First-principles data

rev-vdW-DF2 predicts that the band of the Si-O stretch of O bonded to Hf and Si (mixed with the symmetric Hf-O stretch of O bonded to Hf and Si; the higher in wavenumber of 2 such; one mode per cell) at the reacting site after the step Hf-O-H* + SiH3(NiPr2) → Hf-O-SiH3* + HNiPr2 (earlier: HfCl4 binds at O-H and loses Cl as HCl, then H2O replaces the grafted group's Cl with OH, releasing HCl (three times)) on SiO2(101) (α-cristobalite, 4.9 single silanols/nm²) (lateral cell size 1.6 nm²) (remark: such values missed their lab check in r2SCAN+rVV10; the product may have lower forms) has a ν̃_harm of 1039 cm^-1.